First-principles data

Calculations on LiAgPtF6 [P-31c] with r2SCAN + SOC yield a valence spin splitting of 0.00 meV, a valence spin splitting coefficient α of 0.00 eV Å, a conduction spin splitting of 0.00 meV and a conduction spin splitting coefficient α of 0.00 eV Å.
Calculations on HgMgO₂ [R-3m] with r2SCAN + SOC yield a valence spin splitting of 0.00 meV, a valence spin splitting coefficient α of 0.00 eV Å, a conduction spin splitting of 0.00 meV and a conduction spin splitting coefficient α of 0.00 eV Å.